Q: What does r2SCAN-D4//ωB97X-D3(BJ) give for the gas-phase DEA reaction SbH₂(NiPr₂) + e⁻ → SbH(NiPr₂)⁻ + H (remark: not checked against measurements)?
A: The thermochemical threshold at 0 K is 1.46 eV.

Task: estimate the HSE06-D3//r2SCAN+rVV10 result for iPrOH adsorbed on hydroxylated wurtzite ZnO(0001), with 5.6 bridging OH per nm² (coverage 0.92 × 10¹⁴ cm⁻², molecular state) (remark: not checked against measurements; the slab has an unscreened polarization field; at best metastable, as a reacted form is lower in r2SCAN+rVV10; a bond of the surface opens).
Answer: adsorption energy E_ads (negative = exothermic) -1.32 eV

Q: What does HSE06-D3(BJ)//r2SCAN+rVV10 give for the reaction OH* + NH3 → NH2* + H2O (surface group's replacement) on La₂O₃ (0001) (hexagonal, hydroxylated, 10.0 OH/nm²) (surface supercell of 1.20 nm²) (remark: not checked against measurements; a higher saddle may lie on the way; a lower path may exist; the path ends above the lowest product, and the step's own rise may be far lower; the product isn't quite the equation's; the saddle covers only a later part of the step)?
A: The effective energy barrier including the desorption step (largest climb from any state to any later state) is 2.15 eV.

Q: What does BEEF-vdW on rev-vdW-DF2 geometries give for an ordered monolayer of the phosphonic acid C18H39O3P (R-PO(OH)2 → RPO3H* + H*, R = octadecyl, H* on a surface anion) on Al₂O₃(1-102) (α phase, clean surface) (2.74 molecules/nm², 2 per cell) (remark: not checked against measurements; protons moved, so the layer isn't quite the equation's product)?
A: The reaction energy per molecule relative to the uncoated surface and gas-phase molecules (negative = favorable) is -4.68 eV.

Task: estimate the LAK on r2SCAN geometries result for a Zn atom (bonded to 4 O; to 5 O without the defect; 2.45 Å from the defect) at an O vacancy holding one H (charge +1; as H on metal; the missing O was bonded to 1 Ga and 3 Zn; nearest metals Ga at 1.8 Å, Zn at 2.1 Å, Zn at 2.4 Å, Zn at 2.5 Å and In at 3.2 Å) in In-Ga-Zn oxide (amorphous, 3:2:1 metal atomic ratio) (remark: such values missed their lab check; a learned potential made the glass).
Answer: ⁶⁷Zn quadrupolar coupling constant C_Q 26.6 MHz

Q: What does ωB97X-D3(BJ) give for the reactant complex of the gas-phase ligand exchange Rh(EtCp)(chd) + AlH3 → RhH(chd) + AlH2(EtCp) (singlet; chd: 1,3-cyclohexadiene)?
A: The d(Al–C) for the bond formed by the reaction is 2.84 Å and the Mayer bond order of the Al–C bond formed in the reaction is 0.18.

Q: What does DFT (r2SCAN) give for O vacancy in the vicinity of the a-SiO₂/a-HfO₂ interface (2.0 Å from interface 1 on the amorphous HfO₂ side) (remark: one site in one model; the glass itself may hold the carrier; the same calculation in HSE06 missed its lab check)?
A: The 0/-1 trap level above the valence band edge of amorphous HfO₂ is 3.82 eV and the -1/-2 trap level above the valence band edge of amorphous HfO₂ is 4.00 eV.

Q: What does ωB97M-V//ωB97X-D3(BJ) give for gaseous Ir(CH3C(O)CHC(CH2)O)(acac)2 (acac: acetylacetonate)?
A: The spin multiplicity of the ground state is 2.

Task: estimate the G0W0@ωB97X-D3(BJ)//ωB97X-D3(BJ) result for gaseous MoCl2(OH) (name: dichloro(hydroxo)molybdenum) (remark: not checked against measurements).
Answer: binding energy of occupied level 7 counted down from the HOMO, degenerate levels counted once 12.5 eV, binding energy of occupied level 8 counted down from the HOMO, degenerate levels counted once 12.5 eV, binding energy of occupied level 9 counted down from the HOMO, degenerate levels counted once 12.9 eV, binding energy of occupied level 10 counted down from the HOMO, degenerate levels counted once 13.4 eV, binding energy of occupied level 11 counted down from the HOMO, degenerate levels counted once 13.6 eV and binding energy of occupied level 12 counted down from the HOMO, degenerate levels counted once 13.7 eV

Q: What does harmonic transition-state theory on RPBE//rev-vdW-DF2 give for the reaction Ir(C2H4)2(acac)* → Ir(C2H4)2* + acac* on Ir(211) precovered with 2.2 Si per nm² (1.82 nm² cell, acac: acetylacetonate) (remark: an adsorbed state may be short-lived; may be too fast, as any rise to the separated fragments isn't counted)?
A: The log₁₀ of the forward rate constant k_f (s⁻¹) at 200 °C is 10.7, the log₁₀ of the forward rate constant k_f (s⁻¹) at 300 °C is 11.1 and the log₁₀ of the forward rate constant k_f (s⁻¹) at 400 °C is 11.4.

Q: What does r2SCAN ΔSCF give for the metal atom (of those within 4 Å) whose 1s level changes most at an O vacancy (charge +2) in In-Ga-Zn oxide (amorphous, 2:1:2 metal atomic ratio) (remark: not checked against measurements; a learned potential made the glass; without the cell's charged background, about 0.2 eV higher per unit of positive charge; some sites include a lasting rearrangement of the glass)?
A: The mean shift in Ga 2p core-electron binding energy (ΔCEBE) across 4 sites where the atom is gallium, measured from that element's average in the defect-free film is 0.46 eV, the lower end of the range of Ga 2p binding-energy shifts ΔE_b at 4 Ga sites (zero at the Ga mean of the film without defects) is 0.27 eV, the Ga 2p binding energy minus its mean over Ga atoms in the defect-free film, highest of 4 sites where the atom in question is Ga is 0.68 eV, the mean shift in In 3d core-electron binding energy (ΔCEBE) across 15 sites where the atom is indium, measured from that element's average in the defect-free film is 0.55 eV, the lower end of the range of In 3d binding-energy shifts ΔE_b at 15 In sites (zero at the In mean of the film without defects) is 0.14 eV and the In 3d binding energy minus its mean over In atoms in the defect-free film, highest of 15 sites where the atom in question is In is 1.03 eV.

Q: What does transition-state theory on RPBE with r2SCAN+rVV10's prefactor give for a single Pd adatom at an A step (with a square microfacet) of Ag(111) (remark: the same calculation in r2SCAN+rVV10 missed its lab check on barriers; the prefactor is assumed, and may be tenfold off; only a scale, as the barrier is under 3 kT)?
A: The k_ex,down per path (T = 400 °C) is 1e+11 s⁻¹.